Relaxed structures from a DFT study of Zn at the Σ3 (111)[1-10] symmetric tilt grain boundary (coherent twin) in fcc Rh

They can include metastable forms and reference structures, such as a clean host or a free molecule. Learned potentials proposed many of the starting structures, and made any amorphous part.

A bicrystal and its third vector (Rh143Zn), relaxed in r2SCAN:
144
Lattice="8.0623 4.6548 0 -8.0623 4.6548 0 0.0001 0 26.3216" pbc="T T T"
Rh -0.67 1.169 0
Rh 2.016 1.168 0
Rh -4.702 3.496 0
Rh -2.013 3.496 0
Rh 0.672 3.497 0
Rh 3.361 3.497 0
Rh 6.048 3.497 0
Rh -3.358 5.823 0
Rh -0.67 5.823 0
Rh 2.017 5.823 0
Rh 4.705 5.822 0
Rh 0.675 8.151 0
Rh 0.673 0.392 2.2
Rh -3.358 2.72 2.199
Rh -0.67 2.72 2.2
Rh 2.017 2.72 2.199
Rh 4.704 2.719 2.197
Rh -4.701 5.048 2.197
Rh -2.015 5.048 2.197
Rh 0.674 5.047 2.2
Rh 3.361 5.048 2.2
Rh 6.048 5.048 2.2
Rh -0.671 7.375 2.199
Rh 2.016 7.375 2.2
Rh -2.015 1.944 4.385
Rh 0.674 1.945 4.385
Rh 3.361 1.943 4.385
Rh -6.047 4.27 4.386
Rh -3.358 4.272 4.385
Rh -0.669 4.27 4.386
Rh 2.016 4.27 4.385
Rh 4.704 4.273 4.386
Rh 7.392 4.27 4.385
Rh -2.015 6.598 4.385
Rh 0.672 6.599 4.385
Rh 3.361 6.599 4.385
Rh -0.671 1.168 6.58
Rh 2.017 1.166 6.578
Rh -4.703 3.496 6.578
Rh -2.013 3.496 6.578
Rh 0.675 3.494 6.587
Rh 3.361 3.496 6.578
Rh 6.047 3.496 6.578
Rh -3.358 5.822 6.584
Rh -0.671 5.821 6.578
Rh 2.017 5.822 6.58
Rh 4.704 5.825 6.587
Rh 0.671 8.148 6.587
Rh 0.675 0.395 8.778
Rh -3.358 2.714 8.769
Rh -0.675 2.719 8.778
Rh 2.012 2.721 8.769
Rh 4.704 2.718 8.778
Rh -4.701 5.047 8.778
Rh -2.015 5.047 8.778
Rh 0.671 5.05 8.778
Rh 3.358 5.042 8.778
Rh 6.05 5.042 8.778
Rh -0.666 7.376 8.769
Rh 2.021 7.373 8.778
Rh -2.018 1.943 10.964
Rh 0.675 1.945 10.964
Rh 3.361 1.942 10.964
Rh -6.04 4.273 10.965
Rh -3.358 4.271 10.964
Rh -0.677 4.273 10.965
Rh 2.015 4.267 10.965
Rh 4.704 4.263 10.965
Rh -2.016 6.597 10.964
Rh 0.671 6.6 10.965
Rh 3.364 6.597 10.964
Rh -0.669 8.922 10.964
Rh -0.671 1.167 13.161
Rh -4.707 3.498 13.161
Rh -2.009 3.498 13.161
Rh 0.672 3.495 13.161
Rh 3.367 3.496 13.161
Rh 6.042 3.497 13.161
Rh -6.045 5.815 13.161
Zn -3.358 5.821 13.161
Rh -0.672 5.815 13.161
Rh 2.017 5.822 13.161
Rh 4.704 5.82 13.161
Rh 0.674 8.15 13.161
Rh -2.018 1.943 15.357
Rh 0.675 1.946 15.357
Rh 3.361 1.942 15.358
Rh -6.039 4.273 15.356
Rh -3.358 4.271 15.358
Rh -0.677 4.273 15.356
Rh 2.015 4.267 15.357
Rh 4.704 4.263 15.356
Rh -2.015 6.597 15.358
Rh 0.671 6.6 15.357
Rh 3.364 6.597 15.357
Rh -0.669 8.922 15.357
Rh 0.675 0.395 17.543
Rh -0.675 2.719 17.543
Rh 4.704 2.718 17.543
Rh -4.701 5.047 17.544
Rh -2.015 5.047 17.543
Rh 0.671 5.05 17.543
Rh 3.358 5.042 17.543
Rh 6.05 5.042 17.543
Rh 2.021 7.373 17.543
Rh -3.358 2.714 17.552
Rh 2.012 2.721 17.553
Rh -0.666 7.376 17.553
Rh -0.671 1.168 19.742
Rh 2.017 1.166 19.744
Rh -4.703 3.496 19.744
Rh -2.013 3.496 19.744
Rh 0.675 3.494 19.734
Rh 3.362 3.496 19.744
Rh 6.047 3.496 19.744
Rh -3.358 5.822 19.737
Rh -0.671 5.821 19.744
Rh 2.017 5.822 19.742
Rh 4.704 5.825 19.734
Rh 0.671 8.148 19.734
Rh -2.015 1.944 21.937
Rh 0.674 1.945 21.937
Rh 3.361 1.944 21.936
Rh -6.047 4.27 21.935
Rh -3.358 4.272 21.936
Rh -0.669 4.27 21.935
Rh 2.017 4.27 21.937
Rh 4.704 4.273 21.935
Rh 7.392 4.27 21.937
Rh -2.015 6.598 21.936
Rh 0.673 6.599 21.937
Rh 3.362 6.599 21.937
Rh 0.673 0.392 24.122
Rh -3.358 2.721 24.123
Rh -0.67 2.72 24.122
Rh 2.017 2.72 24.123
Rh 4.705 2.719 24.125
Rh -4.701 5.048 24.125
Rh -2.015 5.048 24.125
Rh 0.674 5.047 24.122
Rh 3.361 5.048 24.122
Rh 6.048 5.048 24.122
Rh -0.671 7.375 24.123
Rh 2.016 7.375 24.122

A bicrystal and its third vector (Rh59Zn), relaxed in r2SCAN:
60
Lattice="4.0312 2.3274 0.0001 -5.3749 4.6548 0 0.0002 0.0003 26.3264" pbc="T T T"
Rh -0.667 1.167 0
Rh 2.02 1.167 0.001
Rh -2.012 3.495 0
Rh 0.676 3.494 0
Rh -0.668 5.823 0.001
Rh 0.675 0.391 2.197
Rh -0.668 2.72 2.201
Rh 2.018 2.718 2.202
Rh -2.013 5.046 2.202
Rh 0.676 5.046 2.201
Rh -2.014 1.941 4.386
Rh 0.675 1.942 4.388
Rh 3.361 1.942 4.388
Rh -3.357 4.271 4.388
Rh -0.671 4.27 4.387
Rh -0.67 1.165 6.577
Rh 2.013 1.164 6.593
Rh -2.01 3.491 6.585
Rh 0.673 3.498 6.585
Rh -0.671 5.822 6.577
Rh 0.679 0.394 8.777
Rh -0.677 2.718 8.772
Rh 2.019 2.716 8.781
Rh -2.015 5.048 8.781
Rh 0.67 5.04 8.772
Rh -2.015 1.935 10.964
Rh 0.67 1.943 10.972
Rh 3.366 1.946 10.966
Rh -3.359 4.266 10.972
Rh -0.677 4.273 10.964
Rh -0.686 1.151 13.163
Zn 2.006 1.16 13.163
Rh -1.995 3.488 13.164
Rh 0.677 3.514 13.163
Rh -0.692 5.817 13.164
Rh -2.015 1.935 15.363
Rh 0.669 1.943 15.355
Rh 3.366 1.946 15.361
Rh -3.359 4.266 15.355
Rh -0.677 4.273 15.363
Rh 0.679 0.394 17.55
Rh 2.019 2.716 17.546
Rh -2.015 5.048 17.546
Rh -0.677 2.717 17.555
Rh 0.67 5.04 17.555
Rh -0.67 1.165 19.75
Rh 2.013 1.164 19.734
Rh -2.01 3.491 19.742
Rh 0.673 3.498 19.742
Rh -0.671 5.822 19.75
Rh -2.014 1.941 21.941
Rh 0.675 1.942 21.939
Rh 3.361 1.942 21.939
Rh -3.357 4.271 21.939
Rh -0.671 4.27 21.94
Rh 0.675 0.391 24.131
Rh -0.668 2.72 24.126
Rh 2.019 2.719 24.126
Rh -2.012 5.046 24.126
Rh 0.676 5.046 24.126

A bicrystal and its third vector (Rh35Zn), relaxed in r2SCAN:
36
Lattice="4.0312 2.3274 0 -4.0312 2.3274 0 0 0.0002 26.3138" pbc="T T T"
Rh -0.673 1.164 0.001
Rh 2.014 1.166 0.001
Rh 0.672 3.492 0.001
Rh 0.671 0.388 2.2
Rh -0.671 2.718 2.2
Rh 2.013 2.718 2.201
Rh -2.019 1.941 4.387
Rh 0.672 1.946 4.387
Rh 3.362 1.941 4.388
Rh -0.672 1.168 6.571
Rh 2.015 1.168 6.572
Rh 0.672 3.496 6.605
Rh 0.672 0.394 8.772
Rh -0.673 2.72 8.771
Rh 2.017 2.72 8.772
Rh -2.014 1.946 10.969
Rh 0.672 1.945 10.969
Rh 3.359 1.946 10.969
Rh -0.671 1.17 13.157
Rh 2.016 1.171 13.158
Zn 0.672 3.497 13.157
Rh -2.015 1.946 15.345
Rh 0.673 1.945 15.346
Rh 3.36 1.946 15.346
Rh 0.672 0.395 17.543
Rh -0.673 2.72 17.543
Rh 2.017 2.72 17.543
Rh -0.672 1.168 19.743
Rh 2.015 1.168 19.744
Rh 0.671 3.496 19.71
Rh -2.019 1.941 21.927
Rh 0.67 1.946 21.927
Rh 3.362 1.941 21.927
Rh 0.671 0.388 24.114
Rh -0.671 2.719 24.115
Rh 2.013 2.719 24.114
